Computed values

adsorbed nickel atom on freestanding single-layer arsenene (β phase) by r2SCAN+rVV10 with spin–orbit coupling (remark: depends on the cell's size; such values missed their lab check) → trap level Et − Ev (+/0) -0.18 eV, trap depth Ec − Et (+/0) 1.98 eV, ε(+1/0) vs. vacuum -5.72 eV
α-aluminum(III) oxide (R-3c), Ga–Y complex (Ga_Al–Y_Al), in its lowest form at each charge by HSE06 (remark: not checked against measurements) → trap level Et − Ev (0/2−) 7.34 eV, pressure coefficient of ε(0/-2) − EV 43 meV/GPa, rate of change with pressure of EC − ET for the (0/-2) level 8 meV/GPa
β-trisilicon tetranitride, P–Ti complex (P_Si–Ti_Si), in its lowest form at each charge by DD-r2SCAN (remark: not checked against measurements) → trap level Et − Ev (+/0) 3.30 eV, pressure coefficient of ε(+1/0) − EV 15 meV/GPa, rate of change with pressure of EC − ET for the (+1/0) level -1 meV/GPa
Al on S's site in free-standing monolayer 1T-HfS2 by HSE06 (remark: depends on the cell's size; the carrier is lower when delocalised; such values missed their lab check) → trap level Et − Ev (0/−) 2.60 eV, trap depth Ec − Et (0/−) -0.41 eV, ε(0/-1) vs. vacuum -4.46 eV
GaAl3P4 (P-43m), Hf on Al's site, an ordered alloy by DD-RSH-CAM (remark: spin-orbit coupling matters here, and is left out; less sure for a partly filled d or f shell; this method missed its lab check) → trap level Et − Ev (+/0) 1.95 eV, trap depth Ec − Et (+/0) 0.51 eV
HfZrO4 (P21), Pt on Hf's site, an ordered alloy by r2SCAN with HSE06 band edges (remark: spin-orbit coupling matters here, and is left out; less sure for a partly filled d or f shell; the host's gap may be too narrow) → trap level Et − Ev (0/−) 2.83 eV, trap depth Ec − Et (0/−) 2.87 eV, trap level Et − Ev (−/2−) 3.17 eV, trap depth Ec − Et (−/2−) 2.54 eV, trap level Et − Ev (2−/4−) 3.97 eV, trap depth Ec − Et (2−/4−) 1.74 eV
cristobalite-like GeSe2 (I-42d), interstitial Pd by r2SCAN+rVV10 with HSE06 band edges (remark: a lower state may be missing; less sure for a partly filled d or f shell) → trap level Et − Ev (+/0) 0.97 eV, trap depth Ec − Et (+/0) 1.41 eV
free-standing monolayer 2H-WS₂ with F replacing S next to a vacancy of S in the opposite S plane by r2SCAN+rVV10 (remark: the same atoms are lower as another defect; such values missed their lab check) → trap level Et − Ev (+/0) 0.76 eV, trap depth Ec − Et (+/0) 1.21 eV, ε(+1/0) vs. vacuum -5.19 eV, trap level Et − Ev (0/−) 1.86 eV, trap depth Ec − Et (0/−) 0.12 eV, ε(0/-1) vs. vacuum -4.10 eV
rutile TiO2 (P42/mnm), Pt on Ti's site, net spin 0 μB at charge 0 and 1 μB at charge -1 by HISS (remark: depends on the cell's size; this method missed its lab check) → trap level Et − Ev (0/−) 3.47 eV, trap depth Ec − Et (0/−) 0.69 eV
4H-SiC (P63mc), B on Si's site next to C on Si's site, in its lowest form at each charge by DD-r2SCAN (remark: not checked against measurements) → trap level Et − Ev (+/0) 0.38 eV, pressure coefficient of ε(+1/0) − EV -3 meV/GPa, rate of change with pressure of EC − ET for the (+1/0) level 6 meV/GPa
monoclinic zirconium(IV) oxide, Ta at an interstitial site (Taᵢ) by G0W0 from r2SCAN + r2SCAN relaxation energies (remark: a lower state may be missing; spin-orbit coupling matters here, and is left out; less sure for a partly filled d or f shell; a charge may not be stable; the host's gap may be too narrow; not converged with the cell's size; not checked against measurements) → trap level Et − Ev (2+/+) 4.04 eV
zinc-blende ZnS, substitutional Cl on the S site (Cl_S) by HSE06 + a hydrogenic model with r2SCAN's band mass (remark: the host's gap may be too narrow; this method missed its lab check) → trap level Et − Ev (+/0) 3.34 eV, trap depth Ec − Et (+/0) 0.04 eV [experiment: ZnS (phase not stated): defect level below the conduction band = 0.1 eV (for Cl, donor, anion site), defect level below the conduction band = 0.1 eV (for Cl, donor, Cl on S site)]
ferroelectric lithium metaniobate (R3c), substitutional Pt on the Nb site (Pt_Nb) by r2SCAN with HSE06 band edges (remark: spin-orbit coupling matters here, and is left out; a charge may not be stable; less sure for a partly filled d or f shell; an unsure finite-size correction; the carriers may be the host's own; the host's gap is unsure) → trap level Et − Ev (5+/4+) 0.40 eV, trap depth Ec − Et (5+/4+) 4.63 eV
wurtzite GaN (P63mc), As on N's site next to a vacancy of N, net spin 1 μB at charge 0 and 0 μB at charge -1 by HISS (remark: this method missed its lab check) → trap level Et − Ev (0/−) 3.24 eV, trap depth Ec − Et (0/−) 0.82 eV
zinc-blende ZnSe (F-43m), Li–vacancy complex (Li_Zn–V_Se), in its lowest form at each charge by HSE06 (remark: not checked against measurements) → trap level Et − Ev (+/−) 1.84 eV, pressure coefficient of ε(+1/-1) − EV -112 meV/GPa, rate of change with pressure of EC − ET for the (+1/-1) level 184 meV/GPa
Cl on Se's site beside Cl on Se's site across the layer in free-standing monolayer 2H-WSe2 by HSE06 (remark: such values missed their lab check) → trap level Et − Ev (2+/+) 0.32 eV, trap depth Ec − Et (2+/+) 1.75 eV, ε(+2/+1) vs. vacuum -5.15 eV, trap level Et − Ev (+/0) 0.97 eV, trap depth Ec − Et (+/0) 1.11 eV, ε(+1/0) vs. vacuum -4.51 eV